formula & theory & energy referenced to the starting point [eV] \\
\hline
Si: the Si(001) surface with 1 Ge and 2 Si added, structure 4d9f92 & r2SCAN meta-GGA & -0.41 \\